1. Al2 As1 P1(11-20) slab [P3m1], 5.9 Å film: PBEsol conduction band minimum below the vacuum level 4.53 eV
2. Bi2Te3 (bismuth telluride), free-standing 2D crystal: PBE conduction band minimum below the vacuum level 4.33 eV
3. ZrTiO4 [P21212], (010) surface, 5.1 Å film: PBE conduction band minimum below the vacuum level 3.80 eV
4. Al2 Ga1 In1 N4(100) slab [I-4], 11.5 Å film: HSE06@PBE conduction band minimum below the vacuum level 4.20 eV
5. lautite (CuAsS) [Pnma], (100) surface, 11.3 Å film: r2SCAN+SOC conduction band minimum below the vacuum level 4.13 eV
6. Mg2PCl [P-6m2], (11-20) surface, 11.2 Å film: PBEsol conduction band minimum below the vacuum level 3.47 eV
7. anatase titanium dioxide(110) slab [I4_1/amd], 4.0 Å film: HSE06 conduction band minimum below the vacuum level 3.50 eV; vs experiment: TiO2 (anatase, I41/amd): electron affinity = 4.2 eV
8. NaC (sodium carbide) [I4_1/acd], (110) facet, 9.5 Å film: PBE0@PBE conduction band minimum below the vacuum level 0.91 eV
9. 2H-silicon carbide(10-10) slab, 10.7 Å film, hydrogen-capped: PBE+D3 conduction band minimum below the vacuum level 2.23 eV
10. Ag1 Cl2 Li1(11-20) slab [R3m], 4.0 Å film: HSE06 conduction band minimum below the vacuum level 2.54 eV
11. Al2 As4 In3 P1(11-20) slab [R3m], 4.2 Å film: SCAN conduction band minimum below the vacuum level 3.59 eV
12. Nowotny–Juza lithium zinc nitride(110) slab, 8.7 Å film: HSE06@PBE conduction band minimum below the vacuum level 3.33 eV
13. S1 Te1 W1 [P6_3mc], free-standing 2D crystal, 1 layer: vdW-DF-cx (remark: doubtful) conduction band minimum below the vacuum level 3.16 eV
14. half-Heusler HfNiSi(110) slab, 8.1 Å film: PBEsol conduction band minimum below the vacuum level 3.95 eV
15. Mg1 O2 Zn1(11-20) slab [P3m1], 6.5 Å film: HSE06@PBE conduction band minimum below the vacuum level 3.27 eV
16. wurtzite gallium phosphide(11-20) slab [P6_3mc], 5.8 Å film: HSE06@PBE conduction band minimum below the vacuum level 4.31 eV; vs experiment: GaP (zincblende, F-43m): electron affinity = 3.8 eV (298 K)
17. In1 N4 Sc2 Y1(100) slab [I4/mmm], 7.0 Å film: PBEsol conduction band minimum below the vacuum level 2.82 eV
18. Br1 Ge2 P1 [Pmn2_1], free-standing 2D crystal, 2 layers: HSE06@PBE conduction band minimum below the vacuum level 4.10 eV
19. Al1 Ga5 S3 Se3, free-standing 2D crystal: r2SCAN (remark: doubtful) conduction band minimum below the vacuum level 3.48 eV
20. CdTe (cadmium telluride), (110)-oriented slab, about 9 Å thick, with Se for the outermost Te: PBEsol conduction band minimum below the vacuum level 4.33 eV
21. Al1 As2 In4 P3(010) slab [Cm], 4.2 Å film: LDA conduction band minimum below the vacuum level 3.77 eV
22. Ta3N5, (001) film, about 10 Å thick, with Sb for the outermost Ta: PBE conduction band minimum below the vacuum level 4.41 eV
23. BiP (bismuth phosphide) [R3m], (11-20) facet, 12.2 Å film: PW91 conduction band minimum below the vacuum level 4.34 eV
24. WMoO6 [Pm], sheet, 1 layer: LDA (remark: doubtful) conduction band minimum below the vacuum level 7.91 eV